First-principles data

yttrium scandium indium nitride (Y₂Sc₂InN₅) (R3m, #160)
functional: DFT-PBEsol
electron effective mass: 0.34 electron masses

indium gallium aluminum phosphide (InGa₄AlP₆) (R3, #146)
functional: r²SCAN+D4
electron effective mass: 0.17 electron masses

Ga4Te3Se (P3m1)
functional: PBE+D3(BJ)
remark: doubtful: the gap is so narrow that the bands may be inverted
electron effective mass: 0.26 electron masses

YIn2AlO6 (R3), +1.6% uniaxial strain along [0001]
functional: AM05
electron effective mass: 0.31 electron masses

MgZn3O4 (P3m1), +1% biaxial strain in the (0001) plane
functional: DFT-PBEsol
electron effective mass: 0.19 electron masses

ordered AlSe₀.₂₅S₀.₇₅ (P3m1, #156)
functional: optB88-vdW
electron effective mass: 0.51 electron masses

Li3SbO4 (I4/mmm)
functional: PBE+rVV10L
electron effective mass: 0.59 electron masses

ordered Ge₀.₁₂₅Si₀.₈₇₅ (R3m, #160), under uniaxial strain of -1.5% in the [0001] direction
functional: GFN1-xTB (tight binding)
remark: doubtful: the gap is so narrow that the bands may be inverted
electron effective mass: 0.31 electron masses